Simulation summary

Q: What does HSE06 on r²SCAN geometries give for an O atom (bonded to 1 In and 2 Ga; 3.07 Å from the defect) at an O vacancy (charge +2; the missing O was bonded to 3 In and 1 Ga; nearest metals In at 2.1 Å, Ga at 2.3 Å, In at 2.5 Å, In at 3.0 Å and Ga at 3.3 Å) in amorphous InGaZnO4 (remark: such values missed their lab check; a learned potential made the glass; includes a lasting rearrangement of the glass)?
A: The quadrupole coupling C_Q of ¹⁷O is 5.21 MHz.

Q: What does PBEsol at r²SCAN's lattice give for the C–H complex (C_i–H_i) in diamond cubic silicon (charge 0, C1 symmetry, local vibrational mode: the 2nd highest of 7, a bend or wag of H across its bond to C)?
A: The harmonic wavenumber (64-site cell, one k-point) is 1029 cm-1.

Task: estimate the transition-state theory on rev-vdW-DF2//r²SCAN+rVV10 result for the reaction O-H* + Ru(dmbd)(CO)3 → O-Ru(CO)3(dmbd·H)* (Ru(dmbd)(CO)3 = tricarbonyl(2,3-dimethylbutadiene)ruthenium) at a full inhibitor layer of bis(dimethylamino)dimethylsilane (bound by SiMe2(NMe2)2 + H* → SiC4H12N* + C2H7N; 2.1 per nm²) on a-SiO2 with a surface OH coverage of 4.1 per nm² (A = 1.45 nm², P = 10 Pa) (remark: not checked against measurements; one patch of a glass that a learned potential made; the slab has a lower form; with estimated vibrations).
Answer: log10 of the rate constant of the reaction from the adsorbed state in s⁻¹ (250 °C) -16.0

Q: What does PBEsol give for vanadium- and nitrogen-doped TiO2 of the α-PbO2 type (1 V in place of titanium and 1 N in place of oxygen in 8 formula units) (relaxed to zero stress, lowest-energy configuration sampled) (remark: the same calculation in r2SCAN+rVV10 missed its lab check; these methods wrongly put other TiO2 phases below rutile; the α-PbO2-type cell's phonons weren't tested)?
A: The energy relative to the rutile phase is -10.7 meV per formula unit.